{"compound": "Mg2Ge2C2SeS", "space_group": "Fmm2, orthorhombic", "method": "DFT (r2SCAN)", "E_f [eV per atom]": -0.10}
{"compound": "PdTa2S2Se4", "space_group": "Cm", "method": "PBE+D3(BJ)", "E_f [eV per atom]": -0.77}
{"compound": "Ta6NbSbN8O8", "space_group": "P1, triclinic", "method": "DFT (r2SCAN)", "E_f [eV per atom]": -1.92}
{"compound": "Ge3Si3N8", "space_group": "Cc, monoclinic", "method": "DFT-LDA", "remark": "doubtful: it includes the strain energy of another functional's geometry", "E_f [eV per atom]": -1.05}
{"compound": "Sn2Ge3Si3", "space_group": "Cm, monoclinic", "method": "PET-OMat-S (machine-learned potential)", "E_f [eV per atom]": 0.13}
{"compound": "Ti4AgCu intermetallic", "space_group": "P4/mmm, tetragonal", "method": "DFT (PBEsol)", "E_f [eV per atom]": -0.10}
{"compound": "Ge2Si2C", "space_group": "R3m, rhombohedral", "method": "PBE+D3(BJ)", "E_f [eV per atom]": 0.39}
{"compound": "lithium silver niobium telluride (LiAgNb2Te6)", "space_group": "C2/m, monoclinic", "method": "r2SCAN+SOC", "remark": "doubtful: it includes the strain energy of another functional's geometry", "E_f [eV per atom]": -0.46}